Simulation summary

Ga2ScLuO6 (P-3m1, No. 164) was studied in HSE06 (remark: doubtful: it includes the strain energy of another functional's geometry), where its energy relative to the composition-weighted average of LuGaO3 and ScGaO3 in their P63/mmc forms equals 7.463 meV atom⁻¹.